DFT results

Crystal; Space group; Functional; Zero-point renormalisation (ZPR) of the bandgap using r2SCAN phonons [meV]; ΔEg(300 K) vs. the clamped-nuclei gap (r²SCAN phonons) [meV]; Rate of band-gap change with temperature around 300 K, using r2SCAN lattice dynamics [meV/K]
BeHgTe2; I-42d; r2SCAN's harmonic phonons, and in part a learned potential's expansion of a structure that it relaxed and DFT didn't; -87; -218; -0.576